{"formula": "Cd6S2SeTe3", "sg": "No. 156", "case": "+1% uniaxial strain along [0001]", "xc": "SOGGA11-X", "calculated VBM–CBM gap [eV]": 2.47}
{"formula": "Ti2ZnGa", "sg": "P4/mmm", "case": "+1.2% biaxial strain in the (001) plane", "xc": "rSCAN", "calculated VBM–CBM gap [eV]": 0.00}
{"formula": "Ti2Sn3SSe9", "sg": "No. 156", "xc": "GW (G0W0@HSE06)", "calculated VBM–CBM gap [eV]": 0.77}
{"formula": "SiO2", "sg": "No. 1", "case": "-1% uniaxial strain along [100]", "xc": "B3LYP", "calculated VBM–CBM gap [eV]": 7.83, "observed": "unstrained SiO2 (amorphous, fused silica): band gap = 9.0 eV (298 K)"}
{"formula": "Au3Ag4Pd2In3", "sg": "P3m1", "xc": "DFT-HSE06", "calculated VBM–CBM gap [eV]": 0.00}
{"formula": "orthorhombic GeS", "case": "+5.4% shear strain between [010] and [001]", "xc": "rev-vdW-DF2", "calculated VBM–CBM gap [eV]": 1.02, "observed": "unstrained GeS (Pnma): band gap = 1.8 eV (300 K)"}
{"formula": "BiLi5O5", "sg": "No. 12", "xc": "DFT-HSE06", "calculated VBM–CBM gap [eV]": 3.19}
{"formula": "Mo2W2TiTa", "sg": "No. 139", "xc": "vdW-DF-cx", "calculated VBM–CBM gap [eV]": 0.00}
{"formula": "Cr5B3", "sg": "No. 140", "xc": "DFT-PBEsol", "calculated VBM–CBM gap [eV]": 0.00, "observed": "band gap = 0 eV (metallic, no gap)"}
{"formula": "SnSi5", "sg": "R32", "xc": "DFT-r2SCAN", "calculated VBM–CBM gap [eV]": 0.55}
{"formula": "Ni4Ta3", "sg": "No. 139", "case": "-0.8% biaxial strain in the (110) plane", "xc": "DFT-PBEsol", "calculated VBM–CBM gap [eV]": 0.00}
{"formula": "C9H5N", "sg": "No. 2", "xc": "rVV10", "calculated VBM–CBM gap [eV]": 2.76}